dissociation of adsorbed CH3CO into adsorbed CH3C and O on Ru(10-15) / RPBE//rev-vdW-DF2 (remark: not checked against measurements) / reaction energy (each species adsorbed separately) -0.79 eV
ion-pair production in the gas phase (e + GaCl(PH3) → PH3⁺ + GaCl⁻ + e) / PBE0-D3(BJ)//ωB97X-D3(BJ) (remark: not checked against measurements) / thermochemical threshold energy at 0 K 9.64 eV
6-atom platinum cluster on the (111) surface of copper, non-reacted adsorption configuration / RPBE (remark: the same calculation in r2SCAN+rVV10 missed its lab check; a larger cell may hold a lower, longer shape) / energy of the heaped or upright form less the flat-lying form 1.25 eV
unsupported (110) nanosheet comprising 10 cationic layers of orthorhombic Pca21-ZrO2, polar c axis, bare surfaces / one-shot HSE06 on r2SCAN+rVV10 orbitals and geometries (remark: not checked against measurements) / surface energy (mean of both faces) 1.53 J/m² / energy relative to the bulk monoclinic (P21/c) phase 418.2 meV per cation / energy of the crystal that it was cut from relative to the bulk monoclinic (P21/c) phase 62.4 meV per cation
W adatom on W(110), 3% biaxial compression / transition-state theory on PBEsol with r2SCAN+rVV10's prefactor (remark: not checked against measurements) / rate per path of hopping in the easiest direction (25 °C) 0.00041 s⁻¹ / rate per path of hopping in the easiest direction (100 °C) 0.57 s⁻¹ / rate per path of hopping in the easiest direction (250 °C) 2100 s⁻¹ / rate per path of hopping in the easiest direction (400 °C) 210000 s⁻¹
gas-phase dissociative ionization e⁻ + HfEt → Hf⁺ + C2H5 + 2 e⁻ / r2SCAN-D4//ωB97X-D3(BJ) (remark: not checked against measurements; an atom's spin-orbit lowering may be too small) / thermochemical threshold energy at 0 K 9.16 eV
zinc-blende gallium antimonide (F-43m), substitutional carbon on the gallium site (CGa), q = +1, defect density 1×10²⁰ cm⁻³, without phonon-carrier scattering / r2SCAN + T-matrix and Boltzmann transport (remark: this method missed its lab check on dopants that give free carriers; the defect's scattering is probably a little low) / mean phonon-defect scattering rate from the force-constant change alone (0.5 THz) 0.013 ns⁻¹ / mean phonon-defect scattering rate from the force-constant change alone (1 THz) 0.50 ns⁻¹ / mean phonon-defect scattering rate from the force-constant change alone (1.5 THz) 16 ns⁻¹ / mean phonon-defect scattering rate from the force-constant change alone (2 THz) 61 ns⁻¹ / mean phonon-defect scattering rate from the force-constant change alone (3 THz) 9.9 ns⁻¹
gaseous YCl3(OMe2), name: trichloro(dimethyl ether)yttrium / binary-encounter-Bethe (BEB) theory on Hartree-Fock orbitals with an ωB97M-V threshold (remark: not checked against measurements; Hartree-Fock's electronic state may differ from DFT's) / total electron-impact ionization cross section at 12 eV 0.141 Å² / total electron-impact ionization cross section at 15 eV 2.58 Å² / total electron-impact ionization cross section at 20 eV 7.04 Å² / total electron-impact ionization cross section at 30 eV 13.3 Å² / total electron-impact ionization cross section at 50 eV 18.5 Å² / total electron-impact ionization cross section at 70 eV 19.6 Å²
gaseous SiH(vinyl)⁺, doublet, cation of: hydrido(vinyl)silicon / ωB97X-D3(BJ) / zero-point energy 1.347 eV / lowest harmonic wavenumber 219 cm-1 / highest harmonic wavenumber 3254 cm-1
an isolated pair of neutral Rh and Xe atoms, lowest electronic state found, relative to the separate atoms / scalar-relativistic ωB97M-V (remark: not checked against measurements) / interaction energy (0.8 Å apart) 676.8 eV / interaction energy (0.9 Å apart) 430.9 eV / interaction energy (1 Å apart) 277.5 eV / interaction energy (1.1 Å apart) 177.8 eV / interaction energy (1.2 Å apart) 114.4 eV / interaction energy (1.3 Å apart) 74.41 eV
single gas-phase pair of neutral V and As atoms, lowest electronic state obtained, classical binary collision, repulsive part of the potential only, vanadium on arsenic at rest, incident energy in the lab frame / scalar-relativistic r2SCAN (remark: not checked against measurements) / nuclear stopping cross section (at 168 eV) 304 eV Å² / nuclear stopping cross section (at 504 eV) 557 eV Å² / nuclear stopping cross section (at 1680 eV) 935 eV Å² / nuclear stopping cross section (at 5040 eV) 1420 eV Å²
zinc-blende GaP (F-43m), W on Ga's site, charge +1, 2 unpaired electrons, no free-carrier scattering, 1e20 defects/cm³ / r2SCAN + T-matrix and Boltzmann transport (remark: this method missed its lab check on dopants that give free carriers; the defect's scattering is probably a little low; leaves out scattering by the defect's spin or reorientation) / lattice thermal conductivity at 300 K (free paths limited by boundaries to 20 nm) 5.97 W/(m K) / lattice thermal conductivity at 300 K (free paths limited by boundaries to 100 nm) 12.0 W/(m K) / lattice thermal conductivity at 300 K (free paths limited by boundaries to 1000 nm) 21.4 W/(m K)
H-covered Si(100)-p(2×1) with all dimers doubly occupied (one H per dimer Si), N atom (in C9H17HfN2; bonded to 2 C and Hf; one of 2 alike) of the adsorbed product of the step Si-H* + HfCp(NMe2)3 → Si-Hf(C5H5)(NMe2)2* + HNMe2, at a coverage of 0.85/nm² / r2SCAN+rVV10 (remark: the product may have lower forms) / shortest bond length N-C 1.44 Å / longest bond length N-C 1.45 Å / bond length N-Hf 2.02 Å / height above the adsorbate-free surface's top heavy atom 3.1 Å
clean Ir(111) surface with adsorbed ethanol, undissociated, 0.98 molecules/nm² / vdW-DF2 (remark: the same calculation in r2SCAN+rVV10 missed its lab check) / adsorption energy (negative if bound) -0.55 eV
O adlayer on the Al-terminated Al3Ta(110) surface, lateral cell area: 1.4 nm² / r2SCAN+rVV10//rev-vdW-DF2 (remark: not checked against measurements; the surface itself rearranges; at best metastable in rev-vdW-DF2; lies above a mixture of thinner and denser layers in rev-vdW-DF2; may be far too high, as forms that rebuild the surface were set aside) / mean formation energy per adsorbate (18.6 per nm², against O2(g)) -4.33 eV / mean formation energy per adsorbate (19.4 per nm², against O2(g)) -4.34 eV
amorphous multicomponent oxide with In, Ga and Zn cations in a mole ratio of 1:1:2, O atom (bonded to 2 In and 1 Zn; 2.97 Å from the defect) at an O vacancy holding one H (charge +1; as H on metal; the missing O was bonded to 2 In and 2 Zn; nearest metals Zn at 1.8 Å, In at 2.1 Å, In at 2.3 Å, Zn at 2.5 Å and In at 3.1 Å) / HSE06 on r2SCAN geometries (remark: such values missed their lab check; a learned potential made the glass) / quadrupole coupling C_Q of ¹⁷O 3.85 MHz